First-principles data

B2GP-PLYP-D3(BJ)//ωB97X-D3(BJ) run on gas-phase dissociative ionization e⁻ + MoCp2Cl2 → MoCpCl2 + Cp⁺ + 2 e⁻ (remark: not checked against measurements) finished: thermochemical threshold energy at 0 K = 11.32 eV